## SrSn2S3 [P21/c]
r2SCAN+rVV10 results
Vzz(Sr): 2.17 ×10²¹ V/m²
strontium electric field gradient (EFG) asymmetry parameter: 0.60
Sr quadrupolar coupling magnitude: 16.0 MHz
highest-frequency Sr NQR line: 2.59 MHz

## cubic ScCo4Cu [F-43m]
DFT-r2SCAN results
m(Sc): -0.40 μB
m(Co): 1.80 μB
m(Cu): -0.04 μB

## MgCdCo2F8 [Cmmm]
r2SCAN+U results
electron DOS mass mde: 0.54 m0
effective conduction band density of states (300 K): 1e+19 cm^-3
energy separation to the next conduction band of the same spin: 0.31 eV
DOS effective mass m*_DOS (holes): 28 m0
valence-band effective DOS at 300 K: 3.6e+21 cm^-3
energy offset ΔE to the next same-spin valence band: 0.00 eV

## trigonal RbAg2SbS4 [P3221]
r2SCAN+SOC results
spin-splitting energy ΔE (VB): 0.00 meV
valence-band linear Rashba/Dresselhaus spin-splitting coefficient: 0.05 eV Å
spin splitting ΔCB: 0.00 meV

## trigonal CsNpVCl6 [P312]
r2SCAN+U+rVV10 results
Np-projected spin moment magnitude from a calculation with spin-orbit coupling: 3.55 μB
V-projected spin moment magnitude from a calculation with spin-orbit coupling: 2.49 μB

## tetragonal Ti5Ge4 [P41212]
DFT-r2SCAN results
average QTAIM charge of Ti: 1.23 e
average QTAIM charge of Ge: -1.53 e

## CaOs4Si2 [Cmmm], 189Os Mössbauer spectrum
DFT-r2SCAN results
average isomer shift relative to a ¹⁸⁹Ir source: -0.39 mm/s

## tetragonal YFeRuSi2 [I-4m2]
DFT-r2SCAN results
worst-axis resistivity scaling figure of merit ρ0 × λ: 25.1 ×10⁻¹⁶ Ω m²

## orthorhombic Cu2Au3Zn [Cmmm]
DFT-r2SCAN results
electronic DOS at the Fermi energy: 0.29 per eV per atom

## rhombohedral Y3Fe2CoNi6 [R-3m]
r2SCAN+SOC results
MCA constant: -0.43 MJ/m³
magnetic anisotropy energy (MAE): -0.16 meV per magnetic atom
μ₀M_spin: 0.50 T

## cubic V6GeSi [Pm-3]
DFT-r2SCAN results
Si 3p orbital occupancy per atom: 3.2
centroid of the occupied Si 3p PDOS (EF = 0): -3.53 eV

## triclinic C18H20CoN4O6 [P-1]
r2SCAN+rVV10 results
shortest H–O bond length: 0.98 Å
shortest N–H bond length: 1.02 Å
shortest H–C bond length: 1.08 Å
shortest C–O bond length: 1.26 Å
shortest N–C bond length: 1.32 Å
shortest Co–O bond length: 2.08 Å

## cubic YCu4In [F-43m]
DFT-r2SCAN results
⟨V_Bader⟩(Y): 14.4 Å^3
⟨V_Bader⟩(Cu): 14.4 Å^3
⟨V_Bader⟩(In): 20.6 Å^3

## tetragonal Ti4NbN4 [I4/m]
DFT-r2SCAN results
shortest Ti–N bond length: 2.07 Å
shortest Nb–N bond length: 2.16 Å

## orthorhombic LiBaNpN3 [Cmcm]
r2SCAN shifted to the HSE06 gap results
zero-frequency electronic refractive index: 2.72
high-frequency dielectric constant ε∞: 7.39
n(589 nm): 2.96
optical anisotropy Δn in the long-wavelength limit: 0.451
birefringence Δn at 589 nm: 0.589
direct-transition absorption onset at α = 1 × 10⁴ cm⁻¹: 2.72 eV

## orthorhombic CrFe3Al2 [Cmmm]
DFT-r2SCAN results
max. atomic-sphere spin moment ms: 2.33 μB

## KBa2Al2F11 [I4/mmm]
DFT-r2SCAN results
K 3p orbital occupancy per atom: 6.0
centroid of the occupied K 3p PDOS (E_VBM = 0): -9.27 eV
Ba 5p orbital occupancy per atom: 5.9
centroid of the occupied Ba 5p PDOS (E_VBM = 0): -8.25 eV
Al 3p orbital occupancy per atom: 0.5
centroid of the occupied Al 3p PDOS (E_VBM = 0): -2.83 eV

## cubic LaAu4As [F-43m]
DFT-r2SCAN results
remark: metallic, and in good metals electrons carry most of the heat
B/G ratio: 6.17
longitudinal acoustic velocity: 3.23 km s⁻¹
sound velocity vT (shear mode): 1.18 km s⁻¹
mean sound speed: 1.34 km s⁻¹
Debye temperature: 145 K
minimum lattice thermal conductivity: 0.41 W/m-K

## tetragonal NaBePO4 [I-4]
DFT-r2SCAN results
energy spacing of the two uppermost valence bands: 0.00 eV

## Na4ZnPd3O8 [C2/m]
DFT-r2SCAN results
hull distance: 46 meV/atom
atomisation energy per atom: 3.73 eV per atom
crystallographic density Dx: 5.50 g/cc

## orthorhombic Pd5ZnIn2 [Pbam]
DFT-r2SCAN results
electronic DOS at the Fermi energy: 0.22 per eV per atom

## KCu4Se3 [P4/mmm]
DFT-r2SCAN results
Cu quadrupolar coupling magnitude: 17.3 MHz
highest-frequency Cu NQR line: 8.67 MHz

## PbBiF5 [P1]
DFT-r2SCAN results
volume per atom: 14.8 Å^3/atom

## triclinic C28H22N4O2 [P-1]
r2SCAN+rVV10 results
volume per atom: 9.5 Å^3/atom